DFT results

The Au_Mg defect in MgZn3Si2O8 (Imm2) (sublattice concentration 1/4) was studied in r2SCAN+D3(BJ), where its net μ_spin per cell equals 1 μ_B and its largest local magnetic moment (spin contribution) equals 0.311 μ_B.
The Cr_Ti defect (site 1 of 2) in HfTi2NbN4 (P4mm) (sublattice concentration 1/8) was studied in DFT-PBEsol (remark: doubtful), where its net μ_spin per cell equals 1.402 μ_B.
The P_S defect (site 5 of 5) in Cd3Zn2S5 (R3m) (5% P substitution) was studied in mBEEF, where its net μ_spin per cell equals 1 μ_B and its largest local magnetic moment (spin contribution) equals 0.199 μ_B.
Within SCAN, the Pt_Ag defect (10-fold site) in SrAgO2 (C2/m) (sublattice concentration 1/6) is found to have a net μ_spin per cell of 1 μ_B and a largest local magnetic moment (spin contribution) of 0.543 μ_B.
The Pb_Rh defect in RhFeNi2O6 (R3) (sublattice concentration 1/4) was studied in DFT-PBEsol (remark: doubtful: the cell isn't fully relaxed), where its net μ_spin per cell equals 11 μ_B and its largest local magnetic moment (spin contribution) equals 1.295 μ_B.
Within DFT-PBEsol, the As_C defect in BaCF (C2/m) (sublattice concentration 1/8) is found to have a net μ_spin per cell of 1 μ_B and a largest local magnetic moment (spin contribution) of 0.221 μ_B.
Zn substituting for Tl (9-fold site) in GdTl9Te6 (I4/m) (1 in 18) was studied in DFT-HSE06 (remark: doubtful), where its net μ_spin per cell equals 14.25 μ_B and its largest local magnetic moment (spin contribution) equals 7.082 μ_B.
Within r2SCAN+D3(BJ), Bi substituting for Ge (site 1 of 2) in GeS2 (Fdd2) (1 in 12) is found to have a net μ_spin per cell of 1 μ_B and a largest local magnetic moment (spin contribution) of 0.229 μ_B.
The S_Cl^0 defect in AlSCl (P2_1/m) (calculated in a cell of 48 atoms) was studied in r2SCAN+D3(BJ)-ATM, where its net μ_spin per cell equals 1 μ_B and its largest local magnetic moment (spin contribution) equals 0.555 μ_B.
The P_As defect in CaMn2As2 (P-3m1) (sublattice concentration 1/12) was studied in r2SCAN+rVV10, where its net μ_spin per cell equals 0.000 μ_B and its largest local magnetic moment (spin contribution) equals 4.152 μ_B.
Within r2SCAN+D3(BJ), the Mo_Mg defect in zinc-blende magnesium selenide (F-43m) (sublattice concentration 1/27) is found to have a net μ_spin per cell of 4 μ_B and a largest local magnetic moment (spin contribution) of 2.913 μ_B.
Within r2SCAN+rVV10, the V_Y^0 defect (site 1 of 2) in sodium yttrium oxide (C2/c) (calculated in a cell of 32 atoms) is found to have a net μ_spin per cell of 3 μ_B and a largest local magnetic moment (spin contribution) of 0.525 μ_B.
The Ca_Sb^0 defect in pyrochlore calcium pyroantimonate (calculated in a cell of 44 atoms) was studied in DFT-r2SCAN, where its net μ_spin per cell equals 3 μ_B and its largest local magnetic moment (spin contribution) equals 0.546 μ_B.
Within r2SCAN+rVV10, the N_O defect (site 4 of 4) in RbSO4F (P-1) (sublattice concentration 1/16) is found to have a net μ_spin per cell of 1 μ_B and a largest local magnetic moment (spin contribution) of 0.498 μ_B.
Within DFT-r2SCAN, the S_Ge^0 defect in GeSH2 (Cm) (calculated in a cell of 36 atoms) is found to have a net μ_spin per cell of 2 μ_B and a largest local magnetic moment (spin contribution) of 0.517 μ_B.
The V_H^0 defect (site 1 of 4) in Cs2NH5 (Cm) (calculated in a cell of 32 atoms) was studied in mBJ, where its net μ_spin per cell equals 1 μ_B and its largest local magnetic moment (spin contribution) equals 0.007 μ_B.
Within DFT-r2SCAN, P substituting for As (site 2 of 3) in La2MnCo3As4 (P-4m2) (1 in 16) (remark: not the ground state) is found to have a net μ_spin per cell of 20.94 μ_B.
Pb substituting for Li (site 1 of 2) in Li2ZnSnSe4 (Pc) (1 in 8) was studied in DFT-r2SCAN, where its net μ_spin per cell equals 1 μ_B and its largest local magnetic moment (spin contribution) equals 0.166 μ_B.
The C_N defect (site 6 of 8) in ZnN6 (C2) (8.33% C substitution) was studied in LAK, where its net μ_spin per cell equals 1 μ_B and its largest local magnetic moment (spin contribution) equals 0.493 μ_B.
V substituting for Cu in delafossite LaCuO2 (R-3m) (1 in 8) was studied in DFT (LDA), where its net μ_spin per cell equals 2 μ_B.
Within r2SCAN+D3(BJ)-ATM, Be substituting for Sn in Cu2ZnSnS4 (I-4) (1 in 4) (remark: doubtful: the moment doesn't fit the electron count, so bands are partly filled on this k-mesh) is found to have a net μ_spin per cell of 0.803 μ_B and a largest local magnetic moment (spin contribution) of 0.099 μ_B.
The Al_Cr defect (site 1 of 2) in Cr4BiSe8 (R-3m) (sublattice concentration 1/8) was studied in DFT-HSE06, where its net μ_spin per cell equals 19.46 μ_B and its largest local magnetic moment (spin contribution) equals 3.143 μ_B.
The Ge_Bi defect in Cs2LaBiSe4 (P2/m) (sublattice concentration 1/4) was studied in DFT-PBEsol, where its net μ_spin per cell equals 0.978 μ_B and its largest local magnetic moment (spin contribution) equals 0.158 μ_B.
The Ta_Hf defect in CuBiHfS4 (Imma) (sublattice concentration 1/4) was studied in DFT-HSE06 (remark: doubtful), where its net μ_spin per cell equals 0.249 μ_B and its largest local magnetic moment (spin contribution) equals 0.135 μ_B.